{"compound": "tetragonal MoB", "system": "sheared by +2.25% between the [110] and [001] axes", "method": "PBEsol+DMFT", "largest lasting moment of a d shell in the paramagnet [μB]": 0.056, "largest instantaneous moment of a d shell [μB]": 1.716, "mass enhancement of the quasiparticles": 1.081}
{"compound": "ZnInGaGeN4", "space_group": "Pm", "system": "cell parameters taken from ZnInGaSnN4", "method": "hybrid DFT (HSE06)", "calculated smallest direct gap [eV]": 0.953}
{"compound": "CsBe2Cl5", "space_group": "C2", "method": "DFT (PBEsol)", "static dielectric constant": 5.6}
{"compound": "VBiO5", "space_group": "C2/c", "system": "-0.75% (001) biaxial strain", "method": "DFT (PBEsol)", "remark": "doubtful", "mean electronic relative permittivity": 5.139, "long-wavelength refractive index (mean over directions)": 2.267}
{"compound": "BeZn4Se3Te2", "space_group": "Imm2", "method": "PET-OMat-S (machine-learned potential)", "bulk modulus [GPa]": 53}
{"compound": "NbPt2Al", "space_group": "P4/mmm", "method": "DFT (r2SCAN)", "formation energy [eV/atom]": -0.88}
{"compound": "TaNbRu4Ir2", "space_group": "I4/mmm", "system": "cell parameters taken from TaNbRu4Ni2", "method": "DFT (r2SCAN)", "density of states within about 0.2 eV of the Fermi level [states/eV per atom]": 0.838}
{"compound": "SbScO3", "space_group": "R3m", "method": "DFT (r2SCAN)", "remark": "doubtful", "hole mass (harmonic mean over directions) [m_e]": 1.730}
{"compound": "RbAlPH", "space_group": "P63mc", "system": "under biaxial strain of +3% in the (0001) plane, other dimensions fixed", "method": "DFT (r2SCAN)", "calculated smallest direct gap [eV]": 2.837}
{"compound": "2H-WS2", "system": "uniaxial strain ε = +1.5% along [11-20]", "method": "r2SCAN+D3(BJ)", "lattice constant c [Å]": 12.37, "density [g/cm³]": 7.569, "mean distance to the nearest neighbour [Å]": 2.401, "shortest distance from S to its first shell of neighbours [Å]": 2.401, "longest distance from S to its first shell of neighbours [Å]": 2.413, "mean transverse strain [%]": -0.279, "measured": "unstrained WS2 (hexagonal, P63/mmc): density 7.5 g/cm³ (298 K); unstrained WS2 (tungstenite, P63/mmc): a = 3.154, c = 12.362 Å"}
{"compound": "Hf3Cu", "space_group": "P4/mmm", "method": "PET-OMat-S (machine-learned potential)", "formation energy [eV/atom]": -0.10}
{"compound": "GaBr2I", "space_group": "P-1", "system": "6 GPa", "method": "DFT (LDA)", "volume [Å³/atom]": 25.2}
{"compound": "Mn4Fe2AlPb", "space_group": "I4/mmm", "method": "DFT (PBEsol)", "spin polarisation near the Fermi level [%]": 4.67, "shear modulus (Hill average) [GPa]": 72.31, "Young's modulus (Hill average) [GPa]": 186.1, "highest zone-centre vibration of the computed cell [cm⁻¹]": 350.8, "largest spin moment on one atom [μB]": 2.205, "energy of mixing from Mn2FePb and Mn2FeAl in the P4/mmm structure [meV/atom]": 64.04}
{"compound": "BaMnSO", "space_group": "P21/m", "system": "on the lattice of BaCoSO", "method": "HSEsol", "largest spin moment on one atom [μB]": 4.300}
{"compound": "Ag2HgSnS4", "space_group": "I-42m", "system": "uniaxial strain ε = -0.5% along [001]", "method": "r2SCAN+SOC", "volume [Å³/atom]": 24.6}
{"compound": "SnZrI4Cl2", "space_group": "P-1", "method": "DFT (PBEsol)", "longitudinal speed of sound in a polycrystal [km/s]": 2.310, "transverse speed of sound in a polycrystal [km/s]": 1.341, "elastic Debye temperature [K]": 134.4}